First-principles data

Compound, Space group, Theory, net magnetization [μB/atom]
rhombohedral lanthanum chromite, -, r2SCAN meta-GGA, 0.00
TlFeS2, C2/m, r2SCAN+rVV10, 0.00
LiMo5As4, "I-4, No. 82", r2SCAN meta-GGA, 0.00
NaCl-type manganese mononitride, -, r2SCAN+rVV10, 0.00
BaHgSn, "P63/mmc, No. 194", DFT (PBE), 0.00
lithium tetrachlorozincate (Li2ZnCl4), "Fd-3m, No. 227", r2SCAN+rVV10, 0.00
LiAuS2, "C2/m, No. 12", HSE06+D3, 0.00
Ni2SeI, "Pmmn, No. 59", r2SCAN+rVV10, 0.20